{"compound": "α-quartz SiO₂", "system": "Mg–C defect pair (Mg_Si–C_O), charge -1, spin 1/2, about C1 symmetry, nucleus: Mg with 3 O at 1.85 to 2.41 Å and 1 C at 2.06 Å, part of the defect, 2.06 Å from the atom with the most spin", "method": "DFT-HSE06", "quadrupole coupling eQVzz/h of ²⁵Mg [MHz]": 25.0, "field-gradient asymmetry η": 0.27, "net spin on the atom (in its Voronoi cell) [electrons]": 0.004, "net s spin on the atom (in its PAW sphere) [electrons]": -0.004, "net p spin on the atom (in its PAW sphere) [electrons]": -0.001, "net d spin on the atom (in its PAW sphere) [electrons]": 0.001}
{"compound": "MgO", "space_group": "Fm-3m", "system": "N on O's site next to a vacancy of Mg, charge -2, spin 1/2, about C4v symmetry, nucleus: Mg with 5 O at 2.05 to 2.18 Å and 1 N at 2.09 Å, 2.09 Å from the atom with the most spin, mean of 4 alike", "method": "DFT-HSE06", "quadrupole coupling eQVzz/h of ²⁵Mg [MHz]": -6.18, "field-gradient asymmetry η": 0.42, "net spin on the atom (in its Voronoi cell) [electrons]": -0.001, "net s spin on the atom (in its PAW sphere) [electrons]": -0.002, "net p spin on the atom (in its PAW sphere) [electrons]": -0.001}